With WC, we obtain for AlAu2Cu9 [P-3m1] (remark: doubtful: it includes the strain energy of another functional's geometry) an energy of mixing from AuCu3 and AlCu3 in the Pm-3m structure of 16.10 meV/atom.